Computed values

We ran DFT-HSE06 on an O-site vacancy (V_O) in AuAsO4 in C2/c (frac. coords [0.18, 0.09, 0.78], Wyckoff symbol 8f) (remark: further charges may be stable) and found that its (−/0) acceptor level above the valence band is 3.16 eV and its (−/0) acceptor level below the conduction band is 0.56 eV. We ran r2SCAN+rVV10 with HSE06 band edges on N incorporated on the As sublattice (N_As) in Ba2SrAs4 in Fdd2 (site 16b, x/a = 0.09, y/b = 0.33, z/c = 1.0) and found that its zero-phonon line for electron capture in charge state +1 is 0.89 eV, its relaxation energy for electron capture in charge state +1 is 0.31 eV, its average vibrational quantum for electron capture by a centre of charge +1 is 24 meV, its Huang–Rhys factor (lower bound) for electron capture in the +1 charge state is 12.9, its configuration-coordinate crossing-point barrier for electron capture by the +1 charge state is 0.26 eV and its E_em (radiative e⁻ capture, initial charge +1) is 0.57 eV. When a H interstitial (H_i) in β-SrCN2 is calculated with r2SCAN with HSE06 band edges, the (−/+) transition level above the valence band is 2.54 eV and the (−/+) transition level below the conduction band is 1.84 eV. When the (001) surface of Sr2P6O17 in P21 (ending in O over PO3 (out of PO4), half a plane of P, O (out of PO4) and Sr, from the bulk band edges) is calculated with DFT-r2SCAN, the electron affinity χ is 1.66 eV.